Calculated properties

[r2SCAN-D4/SMD//B3LYP-D4] reaction HF + GeF(OH)(GeH₃)₂ → GeH₄ + GeF₂(OH)(GeH₃) in aqueous solution, 1 M undissociated species in pure water, implicit solvent only (remark: checked against only a few measurements; the continuum hydrates HF too weakly): Gibbs free energy of reaction at 25 °C = -53.5 kJ/mol
[PBEsol] Ge(100)-(2×1) surface made up of H–Ge–Ge–SH dimers with all SH groups on one side of the row, band of the rock of CH3 bonded to N (mixed with the antisymmetric deformation of CH3 bonded to N; the highest in wavenumber of 3 such; 3 modes per cell) at the reacting site after the step S-H* + Hf(NMe2)4 → S-Hf(NMe2)3* + HNMe2, A_cell = 1.3 nm² (remark: the product may have lower forms): intensity-weighted harmonic frequency ΣI_iω_i/ΣI_i = 1241 1/cm
[r2SCAN] 3C-gallium(III) phosphide, S–vacancy defect pair (S_P–V_Ga), energetically preferred configuration in each charge state (remark: not checked against measurements): relaxation volume in charge state -1 with the Fermi level at the valence band maximum = -10.3 Å³, relaxation volume ΔV_rel of the -1 charge state, Fermi energy at the conduction band edge = -7.2 Å³, min. slope of formation energy vs. (001) biaxial tensile strain across orientational variants of the defect, q = -1, E_F = VBM = 37 meV/%, largest (most positive) strain derivative of the formation energy among defect orientations, (001) biaxial tension, charge state -1, Fermi level at the valence band maximum = 78 meV/%, minimum ∂E_form/∂ε over orientations, uniaxial tension along [110] with lateral relaxation, charge state -1, Fermi level at E_v = 10 meV/%, maximum strain derivative of the defect formation energy over orientations, uniaxial tension along [110], charge state -1, Fermi level at the VBM = 65 meV/%
[harmonic transition-state theory on r2SCAN+rVV10//rev-vdW-DF2] the reaction HCN* → CN* + H* on Al/Co-terminated CoAl(110) precovered with 14.3 Al per nm², 0.91 nm² cell (remark: the same calculation in rev-vdW-DF2 missed its lab check on clean surfaces' barriers; the slab's lower magnetic state isn't used): log10 k_fwd (s⁻¹) at 200 °C = 0.5, log10 k_fwd (s⁻¹) at 300 °C = 2.9, log10 k_fwd (s⁻¹) at 400 °C = 4.6, log10 of the reverse rate constant in s⁻¹ at 300 °C, per site at unit coverages = -0.1, log10 of the reaction probability per gas-surface collision at 300 °C = -0.3
[rev-vdW-DF2] reaction Ru(C2H5)Cp(CO)2* → Ru(C2H4)Cp(CO)2* + H* on Ru(10-15) precovered with 1.8 (Cp) per nm², lateral cell area: 1.69 nm² (remark: this method missed its lab check on clean surfaces' barriers; the barrier may be far too high, as the path may not begin at the reactant's lowest pose; it binds differently on the clean surface): transition-state energy relative to that on the clean surface, both referenced to the gas phase = 0.29 eV
[RPBE on r2SCAN geometries] cubic ruthenium aluminide (space group No. 221), vacancy-mediated Ga diffusion, occupying the Al lattice site, associated with a missing Al atom (remark: not checked against measurements; a structure wasn't relaxed in its final electronic state; the vacancy wasn't relaxed in its final electronic state; in the lowest pair an atom of Ru has filled the Al vacancy and left its own site empty): impurity–vacancy binding energy (positive if attractive) = 0.14 eV
[r2SCAN] initially bare monoclinic HfO2(-111), then modified (added HF: 0.8 per nm²), recoil ejection of Hf from the surface, kick along the outward normal to the Hf atom, which has 6 Hf-O and 1 Hf-F bonds to the surface and lies 1.71 Å below the highest atom, 1.31 nm² cell at 0 K (remark: on a coarse k-mesh that may miss the band edges): calculated VBM–CBM gap of the slab before the recoil kick = 4.59 eV
[optB86b-vdW] a parallel bilayer of CdI2-type ZnBr2 on SnS2 sliding from AbC AbC to AbC BcA stacking, sites lettered from the bottom, anions in capitals, strained to a common lattice (remark: not checked against measurements): lattice const. = 3.694 angstrom, change in the electrostatic potential step (top vacuum minus bottom vacuum) = -33.5 mV, 2D ferroelectric polarization (half the magnitude of the out-of-plane dipole change per area on switching) = 0.148 pC/m
[RPBE at r2SCAN's lattice] wurtzite AlN (space group P63mc), Be on Al's site next to C on N's site, charge +4, C1 symmetry: average distance between the defect C and its 2 neighbouring N atoms in a supercell of 72 lattice sites sampled at a single k-point = 1.406 angstrom, average distance between the defect Be and its 2 neighbouring N atoms in a supercell of 72 lattice sites sampled at a single k-point = 1.673 angstrom
[HSE06-D3(BJ)//r2SCAN+rVV10 with a ωB97M-V cluster correction] low-cristobalite SiO₂(101) carrying 4.9 single (Q³) SiOH groups per 100 Å², reaction O-AlMe2* + tBuOH → O-AlMe(OtBu)* + CH4 (co-reactant's ligand exchange; following O-H* + AlMe3 → O-AlMe2* + CH4; the grafted Al is bonded to one O and one OH of the surface), lateral cell size 1.63 nm² (remark: not checked against measurements): reactant adsorption energy (negative if bound) = -1.11 eV, E_rxn (non-interacting reactants to non-interacting products) = -1.17 eV, pre-desorption reaction energy E_rxn (vs. separated reactants) = -1.47 eV, ΔE_des (gaseous product) = 0.30 eV
[r2SCAN ΔSCF on r2SCAN+rVV10 geometries] bare zinc-blende ZnS(110), O atom (bonded to Mo, and to Zn of the surface; one of 2 alike) of intact adsorbed MoO2Cl2, adsorbed at an areal density of 0.82/nm² (remark: its lab check passed, but had no case like this; less sure, as electrons probably drifted into a level that the hole pulls down): O 1s core ionization energy (relative to the vacuum level of the surface with no adsorbate, calibrated using one experimental peak) = 536.72 eV
[HSE06 on r2SCAN geometries] non-crystalline Ga₂O₃, Ga atom (bonded to 5 O; to 4 O without the defect; 2.80 Å from the defect) at interstitial H (charge -1; as a hydroxyl; nearest metals Ga at 2.3 Å, Ga at 2.5 Å, Ga at 2.7 Å, Ga at 2.8 Å and Ga at 3.0 Å) (remark: such values missed their lab check; a learned potential made the glass; metals trap two of the electrons; includes a lasting rearrangement of the glass): ⁷¹Ga quadrupolar coupling constant C_Q = -22.6 MHz
[r2SCAN+rVV10] hydrogenated amorphous silicon carbonitride (SiCN:H) with 21% H (modelled as Si46N32C26H28), reaction Si-C + H2 → Si-H + H-C of one molecule with one Si-C bond, at one 2.09 Å bond picked for a low transition state, with the attacked Si bonded to 2 N and 2 C, and the leaving C to 1 H and 3 Si at angles of 101°, 111° and 129° to the bond (remark: not checked against measurements; the glass is a bond-switching model; this glass's gap and easiest reactions may be those of defects): energy of the pre-reaction complex relative to the gas-phase molecule and the bare glass = 0.78 eV
[HSE06] a Ga dangling bond (backed by three N) with added SH near the interface of HfO2 on GaN(0001), 0.7 Å into the GaN from interface 1, the Ga face, (0001), of GaN against HfO2 (remark: one site in one model; the site was built around H, so may be tight; a lower structure may be missing; the passivant also bonds to other atoms; its depth differs with its charge; not checked against measurements): passivation reaction energy (negative if exothermic) exchanging atoms with orthorhombic S8 and H2 molecules (Fermi level at mid-gap of GaN) = -0.70 eV, passivation energy using H₂S, liberating 1/2 H₂, negative when exothermic, with E_F at gap centre of GaN = -0.27 eV
[r2SCAN ΔSCF on r2SCAN+rVV10 geometries] (0001) face of wurtzite-structure ZnO after hydroxylation, carrying 5.6 OH bridges per nm², Si atom (bonded to 2 H and 2 I, and to O of the surface) of intact adsorbed SiH2I2, adsorbed at an areal density of 0.92/nm² (remark: its lab check passed, but had no case like this; the slab has an unscreened polarization field; the slab's own field lowers the top's lines by roughly 0.2 eV against the substrate's; at best metastable, as a reacted form is lower; a bond of the surface opens): Si 2p3/2 core ionization energy (relative to the vacuum level of the surface with no adsorbate, calibrated using one experimental peak) = 104.73 eV
[RPBE on rescaled r2SCAN geometries] HfSi2 (space group Cmcm), free-standing 1.3 nm diameter [100] nanowire, 30 atoms per repeat, as Hf10Si20 (remark: this method missed its lab check on elements' work functions; partly reconstructed from the ideal cut): WF = 4.21 eV